Computed values

zinc-blende SiC, Sr_{C} center
functional: r²SCAN
d_min(Sr–Si), q = +4: 2.65 Å
off-center displacement of Sr (charge state +4): 0.14 Å
d_min(Sr–Si), q = +3: 2.68 Å
off-center displacement of Sr (charge state +3): 0.12 Å
d_min(Sr–Si), q = +2: 2.51 Å
off-center displacement of Sr (charge state +2): 0.91 Å

Ru(0001), with a quarter layer of O in hcp hollows (2×2), surface O atom (bonded to 3 Ru, and to Mo of the adsorbate; 0.1 Å above the adsorbate-free surface's top heavy atom) beside intact adsorbed Mo(NMe2)4, coverage 0.99 per nm²
functional: RPBE ΔSCF on r2SCAN+rVV10 geometries
remark: its lab check passed, but had no case like this; partly dissociated, with a bond stretched by over 18%
O 1s core-level binding energy (CLBE, Fermi-level reference, aligned to one measured peak): 530.63 eV

a-Hf0.5Zr0.5O2 on a-SiO2, Hf atom (bonded to 6 O at 1.95 to 2.18 Å; 0.2 Å into the amorphous Hf0.5Zr0.5O2 from the interface) in a stack
functional: r2SCAN ΔSCF on HSE06 geometries
remark: atoms' shifts narrowly missed their lab check; one small model of the interface; the frozen core made Hf's shifts 21% too large in test molecules
Hf 4f core-level shift with respect to the mean binding energy in the a-Hf0.5Zr0.5O2 interior: -0.08 eV

In2O3 (Ia-3) doped on In sites at an atomic ratio Nb/(Nb + In) = 6.25% (1.9×10²¹ cm⁻³), periodic array of neutral dopants, site beside 6 O, at the undoped r2SCAN lattice, site symmetry 2, no spin-orbit coupling
functional: HSE06 on r2SCAN geometries
remark: not checked against measurements; another form is close in energy, and other methods may prefer it
band velocity at the Fermi surface normalized to the undoped band's (corrected for the dopant array's band folding): 0.94
spectral weight retained by the unfolded band at E_F: 89 %
Nb character of the band at the Fermi surface: 4.6 %
contribution of the replaced host atom to the band at the Fermi surface before doping: 3.2 %

GaEt3 adsorbed on hydroxylated monoclinic HfO2(-111), with 2.3 terminal OH and 2.3 bridging OH per nm², coverage 0.76 per nm², intact
functional: ωB97M-V//r2SCAN+rVV10
remark: not checked against measurements
E_ads (negative for stable adsorption): -1.63 eV

Si-terminated CoSi2(111) slab with B substituted at one Si site 4.5 Å below the surface
functional: rev-vdW-DF2
remark: a whole plane shifted sideways, so it may depend on the slab's size
signed vertical distance of B above the clean slab's top atoms: -4.40 Å
B offset from the lattice site: 0.66 Å
minimum B–Co interatomic distance: 2.04 Å
minimum B–Si interatomic distance: 2.29 Å
Bader net atomic charge Q(B): -0.27 e
Δr_max (host atoms): 0.55 Å

rhodium (111) substrate carrying an adsorbed layer of atomic aluminum, 1.01 nm² cell
functional: r2SCAN+rVV10//rev-vdW-DF2
remark: not checked against measurements; the slab's lower magnetic state isn't used
ΔE_f per adsorbate at 1.0 nm^-2 vs. Al(s), mean: -1.08 eV
ΔE_f per adsorbate at 7.9 nm^-2 vs. Al(s), mean: -1.29 eV
ΔE_f per adsorbate at 9.9 nm^-2 vs. Al(s), mean: -1.31 eV
ΔE_f per adsorbate at 11.9 nm^-2 vs. Al(s), mean: -1.30 eV
ΔE_f per adsorbate at 13.9 nm^-2 vs. Al(s), mean: -1.23 eV
ΔE_f per adsorbate at 15.9 nm^-2 vs. Al(s), mean: -1.14 eV

the reaction cyclo[CCH2CH2CCHCH2CH2CH]* → cyclo[CCCH2CH2CCHCH2CH2]* + H* on Ir(211)
functional: optB88-vdW//rev-vdW-DF2
remark: the same calculation in rev-vdW-DF2 missed its lab check
transition-state energy relative to the adsorbed reactant: 0.10 eV

a-In–Ga–Zn–O with cation ratio In:Ga:Zn = 1:3:2, Ga atom (bonded to 4 O; 3.69 Å from the defect) at an O vacancy holding one H (charge +1; as H on metal; the missing O was bonded to 2 Ga and 1 Zn; nearest metals Ga at 1.9 Å, Zn at 1.9 Å, Ga at 2.4 Å, Ga at 3.7 Å and Zn at 3.9 Å)
functional: r²SCAN
remark: such values missed their lab check; a learned potential made the glass
⁷¹Ga quadrupole coupling constant (C_Q): -24.6 MHz
electric-field-gradient (EFG) asymmetry η: 0.30

Ge-doped m-Hf0.5Zr0.5O2 (P21/c), 6.25 cat% Ge, clamped to the polar phase's (001) plane at +2% biaxial strain, in its own lowest orientation, one quasi-random Hf15Zr15Ge2O64 cell
functional: r2SCAN+rVV10
remark: not checked against measurements
ΔE relative to the polar Pca2_1 film: -61.3 meV per formula unit

gas-phase reaction AlMe2Cl(CO) → AlMe2Cl + CO
functional: a collision-limit estimate on ωB97M(2)//PBE0-D3(BJ)
remark: not checked against measurements; at the collision or kT/h limit
upper bound on log10(k∞/s⁻¹) at 200 °C: 13.0

gaseous [Y(OH)3]2
functional: PBE0-D3(BJ)
min. d(Y-O) (central atom–ligand): 2.020 Å
max. Y-O bond length (central atom to ligand): 2.242 Å
IAO charge on the central Y: 1.43 e
QTAIM atomic charge q(Y) at the central atom: 2.28 e
separation of the two central atoms: 3.543 Å

bare Ru(0001) versus amorphous SiO2 with 4.1 OH per nm², initial uptake of RuO4 after the inhibitor butanal (100 Pa; a layer with a one-molecule gap in each cell wherever it stays), precursor at 10 Pa
functional: transition-state theory on optB88-vdW//r2SCAN+rVV10 (no better than guessing on published processes)
remark: r2SCAN+rVV10 missed its lab check on sticking probabilities; first steps on ideal surfaces, not a film's selectivity; one patch of a glass that a learned potential made; the limits are for a further step that takes 1 s or no time; the slab has a lower form; this approach missed its lab check on selectivity; uptake on Ru(0001) may be too high
lower limit of log_10[R_uptake(Ru(0001))/R_uptake(SiO2)] at 150 °C: 10.1
lower limit of log_10[R_uptake(Ru(0001))/R_uptake(SiO2)] at 250 °C: 9.0
lower limit of log_10[R_uptake(Ru(0001))/R_uptake(SiO2)] at 350 °C: 8.2
upper limit of log10 of the uptake rate on Ru(0001) over that on SiO2 at 150 °C: 22.2
upper limit of log10 of the uptake rate on Ru(0001) over that on SiO2 at 250 °C: 21.1
upper limit of log10 of the uptake rate on Ru(0001) over that on SiO2 at 350 °C: 20.3

hydroxylated monoclinic ZrO2(-111) facet bearing 4.5 bridging OH groups per square nanometer, tricarbonyl(trimethylenemethane)ruthenium adsorbed on a full inhibitor layer of butanethiol (bound by BuSH + OH* → C4H9S* + H2O; 3.0 per nm²), less one molecule per cell,, 1.33 nm² cell
functional: transition-state theory on optB88-vdW//r2SCAN+rVV10
remark: not checked against measurements; with estimated vibrations
Arrhenius activation energy for molecular desorption (250 °C): 1.10 eV
log10 of the rate constant for non-dissociative desorption in s⁻¹ at 150 °C: 4.9
log10 of the rate constant for non-dissociative desorption in s⁻¹ at 250 °C: 7.5
log10 of the rate constant for non-dissociative desorption in s⁻¹ at 350 °C: 9.2

amorphous Al2O3 with 7.2 OH per nm², reaction O-H* + SiH2Cl2 → O-SiH2Cl* + HCl, 1.11 nm² cell, gas at 10 Pa
functional: transition-state theory on r2SCAN+rVV10
remark: not checked against measurements; one patch of a glass that a learned potential made; other bonds change too; the slab has a lower form
k_B T² d ln k_des/dT for the gaseous product at 250 °C: 0.39 eV
log10 of the pre-exponential of the product desorption step in s⁻¹ at 250 °C: 15.1
decadic logarithm of the rate constant for release of the gaseous product from the surface in s⁻¹ at 250 °C: 11.3

InP(110) surface carrying 12.2 adsorbed chlorine atoms per nm², with no adsorbates beforehand, 1.47 nm² cell
functional: HSE06//r2SCAN+rVV10
remark: a rebuilt layer, which a real surface needn't reach; r2SCAN+rVV10 missed its lab check on level shifts
valence band maximum of the slab's upper half relative to vacuum: -7.42 eV
CBM of the slab's upper half vs. vacuum: -5.51 eV